Computed values

| crystal | space group | system | functional | remark | result |
|---|---|---|---|---|---|
| elementary step *Pt(CH3)2 + *H → *Pt(CH3) + *CH4 on the Si-terminated (011) surface of PtSi (b < a < c setting) | - | - | rev-vdW-DF2 | a much lower path may exist | Pt-C distance in the transition state (breaking bond) 2.21 Å; C-H distance in the transition state (forming bond) 1.66 Å; magnitude of the transition state's imaginary frequency (rigid slab) 735 cm-1; net Bader charge on the adsorbate in the transition state -0.31 e; zero-point correction to the forward barrier -0.02 eV |
| anatase TiO2 with 1 Ga for Ti and 1 Sb for Ti in 8 formula units | - | lowest arrangement found, stress-free, space group P-42m, the ideal anatase cell's axes a ≤ b | LDA | the same calculation in r2SCAN+rVV10 missed its lab check | soft-mode frequency along a 257 cm-1; soft-mode frequency along b 257 cm-1; soft-mode frequency along c 317 cm-1; soft-mode share of the ionic permittivity along a 0.47; soft-mode share of the ionic permittivity along b 0.47; soft-mode share of the ionic permittivity along c 0.29 |
| α-quartz SiO2(0001) with 9.7 geminal silanols per nm² | - | ordered monolayer of the aminosilane C16H34F3NSi (O-H* + R-SiMe2(NMe2) → O-SiMe2R* + HNMe2, R = 12,12,12-trifluorododecyl), 1.95 molecules per nm², 2 per cell | BEEF-vdW on rev-vdW-DF2 geometries | not checked against measurements | reaction energy per molecule (from the uncoated surface and the gas, negative if favourable) -1.27 eV |
| GaN(0001) having three Ga–OH and one Ga–H2O per four top-layer Ga atoms, with 5.7 Ga–OH per nm² then converted to Ga–Cl | - | removal of one surface atom as GaCl3(g), 1.05 nm² cell | HSE06//r²SCAN+rVV10 | not checked against measurements; a rebuilt layer, which a real surface needn't reach; an upper bound; the polar slab has an unscreened field; the starting surface has a lower form | removal energy (at the easiest site found, with any ligands taken from the surface) 3.88 eV |
| gas-phase ion-pair formation e⁻ + Fe(chd)(CO)2 → Fe(CO)2⁻ + chd⁺ + e⁻ | - | chd: 1,3-cyclohexadiene | r²SCAN-D4//ωB97X-D3(BJ) | not checked against measurements; the double hybrid and the other functionals disagree; a ground state's spin is unsure | thermochemical threshold energy at 0 K 9.20 eV |
| cyclo[C(CH(CH3)2)CHCHC(CH3)(O)CHCH]* + O* → cyclo[C(CH(CH3)2)CHCC(CH3)(O)CHCH]* + OH* on Ru(10-15) | - | - | optB88-vdW//rev-vdW-DF2 | not checked against measurements | reaction energy (each species adsorbed separately) 0.35 eV |
| pristine Si–O bond near the a-SiO2/a-InGaZnO4 interface (structural model 2) | - | 0.8 Å into the amorphous SiO2 from interface 2, total charge 0, reaction: Si-O + H2O → Si-OH + H-O | HISS | one path at one site in one model; an end point may not be fully relaxed; the path dips below its end; not checked against measurements | energy of the final state relative to the neutral site alone and H2O in the gas 0.85 eV |
| 4H-silicon carbide | - | Zr(Si), 4H polytype, quasi-cubic (k) Si site, neutral, averaged over directions | PBEsol (partly with r²SCAN force constants) + T-matrix and Boltzmann transport | the same calculation in r2SCAN missed its lab check; from a small supercell, whose images affect the defect strongly | lattice thermal conductivity at 300 K (1e17 defects/cm³) 419 W/(m K); lattice thermal conductivity at 300 K (1e18 defects/cm³) 383 W/(m K); lattice thermal conductivity at 300 K (1e19 defects/cm³) 291 W/(m K); lattice thermal conductivity at 300 K (1e20 defects/cm³) 156 W/(m K) |
| gas-phase reaction SiCl3(NEtMe) → SiHCl3 + MeN=CHMe | - | - | ωB97M-V//PBE0-D3(BJ) | not checked against measurements | reaction enthalpy at 298 K 150.1 kJ/mol; Gibbs energy of reaction at 298 K and 1 bar 101 kJ/mol; Gibbs energy of reaction at 500 K and 1 bar 65 kJ/mol; Gibbs energy of reaction at 700 K and 1 bar 30 kJ/mol |
| Cl on O's site in amorphous In-Ga-Zn oxide (In:Ga:Zn = 1:1:4) | - | at an O site originally bonded to Zn at 1.91 Å, Zn at 1.92 Å, In at 2.08 Å, Fermi level at the conduction band minimum, against ½Cl2 and ½O2 | HSE06 (relaxed in HSE06) | a learned potential made the glass; not checked against measurements; one site in one model; includes a lasting rearrangement of the glass | formation energy (charge -1) 2.08 eV |
| a single Ru adatom on W(110) with Ga in a quarter of its top layer | - | - | PBEsol | not checked against measurements; the added element's arrangement is assumed | hopping diffusion barrier in the easiest direction 1.216 eV; barrier for exchange with a surface atom 0.850 eV |
| the reaction PhEt* + O* → cyclo[C(CHCH3)CHCHCHCHCH]* + OH* on Mo(110) | - | PhEt: ethylbenzene | rev-vdW-DF2 | this method missed its lab check | activation barrier from the separately adsorbed reactants 1.22 eV |
| first transition state in the aqueous cleavage of the Si-N bond of Si(NHSiH3)F2-NHSiH3 (a cluster model of silicon nitride) by F⁻ | - | 3 further explicit waters, etchant at 1 mol/L, associative path; at this point: Si-O forms and H transfer | B3LYP-D4/C-PCM | - | Si-N distance (bond to the leaving group) 1.698 Å; magnitude of the imaginary frequency 89 cm-1; Si-O distance (forming bond) 2.458 Å; angle between the forming bond and the bond to the leaving group 83 degrees |
| transition state of the gas-phase oxygen transfer PtCl2(CO) + N2O → PtOCl2(CO) + N2 | - | triplet path, step 2 of 2 | ωB97X-D3(BJ) | - | magnitude of the imaginary frequency 272 cm-1; total Hirshfeld charge on the first reactant's atoms 0.32 e; net spin population on the first reactant's atoms 1.04 |
| near-interfacial In DB backed by one O and two As in the HfO2/InAs(001) heterostructure (In-terminated substrate) | - | 0.3 Å into the InAs from interface 1, the upper cation-terminated (001) face of InAs against HfO2, total charge 0, reaction: In• + H2 → In-H + H | HISS + transition-state theory with a kT/h prefactor | one path at one site in one model; the released atom ends up bonded, not free; not checked against measurements | log10 of the zero-point-corrected forward rate per second (at 125 °C) -4.2; log10 of the zero-point-corrected forward rate per second (at 400 °C) 3.0; log10 of the zero-point-corrected reverse rate per second (at 125 °C) 9.1; log10 of the zero-point-corrected reverse rate per second (at 400 °C) 10.9 |
| amorphous InGaZnO4 with a low mass density of 4.75 g cm⁻³ | - | In atom (bonded to 4 O and 1 H; to 5 O without the defect; 2.21 Å from the defect) at an O vacancy holding one H (charge -1; as H on metal; the missing O was bonded to 2 In and 1 Ga; nearest metals Ga at 1.6 Å, In at 2.3 Å, Ga at 3.3 Å, In at 3.6 Å and In at 3.7 Å) | r2SCAN | not checked against measurements; a learned potential made the glass; metals trap two of the electrons, and in HSE06 such forms are almost never as stable as charge +1; without the cell's charged background, about 0.2 eV higher per unit of positive charge; with the core hole its sign may differ | initial-state In 1s binding-energy shift (relative to its element's mean in the defect-free film) 0.21 eV; initial-state In 1s binding-energy shift (relative to the same atom without the defect) 0.20 eV |
| gas-phase reaction TaMe3 → TaMe2 + Me | - | - | a collision-limit estimate on ωB97M(2)//PBE0-D3(BJ) | not checked against measurements; a ground state's spin is unsure | log10 of an upper bound on the high-pressure rate constant in s⁻¹ (200 °C) -17.3; log10 of an upper bound on the high-pressure rate constant in s⁻¹ (300 °C) -11.3; log10 of an upper bound on the high-pressure rate constant in s⁻¹ (400 °C) -7.0 |
| initially clean bixbyite In2O3(111) with 2.3 adsorbed H atoms per nm² | - | 1.78 nm² cell | r²SCAN+rVV10 | electrons probably enter the slab's conduction band, so it's sensitive to the cell and method | number of broken back bonds in the cell 0.0 |
| zinc blende Ge0.5Si0.5 | F-43m | Co(Si) | HSE06 | this method missed its lab check | highest stable charge 0.00 e; lowest stable charge -2 e |
| a-HfO2 with 6.7 OH/nm² | - | reaction O-H* + MoO2Cl2 → O-MoO2Cl* + HCl (first ligand exchange), 1.19 nm² cell | HSE06-D3(BJ)//r²SCAN+rVV10 | not checked against measurements; one patch of a glass that a learned potential made | adsorption energy before reaction (negative if bound) -1.88 eV; reaction energy (from the separated reactants to the separated products, at the best site found) -1.31 eV |
| gas-phase dissociative ionization e⁻ + tBuCl → CH3CClCH3 + CH3⁺ + 2 e⁻ | - | parent molecule: tert-butyl chloride | CCSD(T)//ωB97X-D3(BJ) | - | thermochemical threshold energy at 0 K 13.53 eV |
| uncovered Ge(100)-p(2×2) with buckled surface dimers | - | reaction HfCl4 → HfCl3* + Cl* (dissociative adsorption), 1.28 nm² cell | HSE06-D3(BJ)//r²SCAN+rVV10 | r2SCAN+rVV10 missed its lab check on barriers | activation barrier (from the adsorbed state) 0.15 eV; transition-state energy (relative to the separated reactants) -1.20 eV; reverse barrier 0.02 eV |
| the gas-phase dissociative ionization e⁻ + BH(OiPr) → B(OiPr) + H⁺ + 2 e⁻ | - | - | ωB97M-V//ωB97X-D3(BJ) | not checked against measurements | thermochemical threshold energy at 0 K 15.68 eV |
| α-alumina | R-3c | Nb(Al), charge -1, 3 unpaired electrons, no free-carrier scattering, 1e20 defects/cm³, averaged over directions | HSE06 (partly with r²SCAN force constants) + T-matrix and Boltzmann transport | the same calculation in r2SCAN missed its lab check on dopants that give free carriers; leaves out scattering by the defect's spin or reorientation | lattice thermal conductivity at 300 K (with only the defect's mass change) 30.4 W/(m K) |